First-principles data

Calculations on gaseous SiCl(OMe)2 (name: chlorodimethoxosilicon) with binary-encounter-Bethe (BEB) theory on G0W0 levels//ωB97X-D3(BJ) (remark: not checked against measurements) yield an electron energy at the ionization cross section maximum of 77 eV.